DFT results

## InS (indium monosulfide) [C2/m, monoclinic], isolated sheet, 3L
PBEsol+D3(BJ) results
electron affinity: 3.98 eV